Computed values

We ran rev-vdW-DF2 on the reaction MoH2Cp2* → MoH2(cyclo[CCHCHCHCH])(Cp)* + H* on Mo(321) precovered with 10.8 NH per nm² (surface cell area 1.67 nm²) and found that its C-H distance in the transition state (breaking bond) is 1.49 Å, its magnitude of the transition state's imaginary frequency (rigid slab) is 807 cm-1, its net Bader charge on the adsorbate in the transition state is -1.78 e and its zero-point correction to the forward barrier is -0.35 eV.